DFT results

At the PET-OMat-S (machine-learned potential) level, monoclinic Sc6Te2S in C2/m, monoclinic shows an E_f of -0.98 eV/atom. According to DFT (LDA), Hf2Ni2SiGe3 in Amm2 (remark: doubtful: it includes the strain energy of another functional's geometry) has an E_f of -0.50 eV/atom. At the rev-vdW-DF2 level, rhombohedral LiNCO in R-3, rhombohedral shows an E_f of -0.32 eV/atom. According to DFT (r2SCAN), orthorhombic PtY4Te3 in Cmmm, orthorhombic has an E_f of -1.53 eV/atom. At the DFT (r2SCAN) level, Ga5AlP2As4 in Pmm2 shows an E_f of -0.50 eV/atom. At the DFT-PBEsol level, tetragonal Pt2La3O7 in I4/mmm, tetragonal shows an E_f of -2.04 eV/atom. According to DFT (LDA), trigonal Mg3HgS3Te in P3m1, trigonal (remark: doubtful: it includes the strain energy of another functional's geometry) has an E_f of -0.99 eV/atom. According to rev-vdW-DF2, trigonal ZrNb2Se4Te2 in P-3m1, trigonal has an E_f of -0.86 eV/atom. According to MS1, trigonal NiSrTeO6 in P312, trigonal has an E_f of -1.66 eV/atom. At the DFT (LDA) level, C4H7N3Se2 in P21/c (remark: doubtful: it includes the strain energy of another functional's geometry) shows an E_f of -0.06 eV/atom. According to MACE-MPA-0 (machine-learned potential), triclinic Al3In3P2Sb3As in P1, triclinic has an E_f of -0.23 eV/atom. At the TM level, orthorhombic WNbTa2Se8 in Pmm2, orthorhombic (remark: doubtful: it includes the strain energy of another functional's geometry) shows an E_f of -0.80 eV/atom. At the rev-vdW-DF2 level, rhombohedral SnPS3 in R-3, rhombohedral shows an E_f of -0.43 eV/atom. At the RPA@r²SCAN level, orthorhombic Ti4N3 in Cmmm, orthorhombic shows an E_f of -1.59 eV/atom. As measured, PbWO4 (I41/a) has a formation enthalpy of -1121.3 kJ/mol (tetragonal, 298 K). At the DFT (r2SCAN) level, tetragonal lead tungstate (remark: doubtful: it includes the strain energy of another functional's geometry) shows an E_f of -2.09 eV/atom. According to hybrid DFT (HSE06), tetragonal SnMgLi2Te4 in I-4, tetragonal has an E_f of -0.79 eV/atom. According to DFT (r2SCAN), HfTiZr2O2 in Cm has an E_f of -1.88 eV/atom. According to r²SCAN+rVV10, rhombohedral SnPb4Se3Te2 in R-3m, rhombohedral has an E_f of -0.54 eV/atom. According to DFT-PBEsol, MgZr3Ir2NiIn2 in Amm2 has an E_f of -0.58 eV/atom. At the DFT-PBEsol level, CrAs2 in Pa-3 shows an E_f of 0.11 eV/atom. According to DFT (r2SCAN), rhombohedral Bi2Al2Ca in R-3m, rhombohedral has an E_f of -0.34 eV/atom. According to DFT (r2SCAN), W3MoCu2Al10 in P4/mmm has an E_f of -0.22 eV/atom. At the WC level, orthorhombic PbMoV2 in Ama2, orthorhombic (remark: doubtful: it includes the strain energy of another functional's geometry) shows an E_f of 0.26 eV/atom. At the PET-MAD-S 1.6 (machine-learned potential) level, rhombohedral Tl2Hf5N3 in R-3m, rhombohedral shows an E_f of -1.20 eV/atom. According to SevenNet-l3i5 (machine-learned potential), rhombohedral titanium diselenide in R-3m, rhombohedral (remark: doubtful: it includes the strain energy of another functional's geometry) has an E_f of -1.12 eV/atom. At the DFT (LDA) level, Rb2CaH4 in I4/mmm (remark: doubtful: it includes the strain energy of another functional's geometry) shows an E_f of -0.45 eV/atom. At the DFT (LDA) level, Cs2InF5 in P4/mmm (remark: doubtful: it includes the strain energy of another functional's geometry) shows an E_f of -2.86 eV/atom. According to PET-OMat-S (machine-learned potential), rhombohedral Cd4RbP2Sb in R-3m, rhombohedral has an E_f of -0.18 eV/atom. According to hybrid DFT (HSE06), orthorhombic Mo4RuNb in Cmmm, orthorhombic has an E_f of 0.03 eV/atom. At the SevenNet-l3i5 (machine-learned potential) level, orthorhombic Pb3CdSSe3 in Imm2, orthorhombic (ordering with Imm2 symmetry, 50% of pairs unlike) shows an E_f of -0.53 eV/atom. At the hybrid DFT (HSE06) level, cubic Cu7ScO12 in Im-3, cubic (remark: doubtful: it includes the strain energy of another functional's geometry) shows an E_f of -0.55 eV/atom. According to DFT-PBEsol, monoclinic RuZr3Si3 in C2/m, monoclinic has an E_f of -0.99 eV/atom.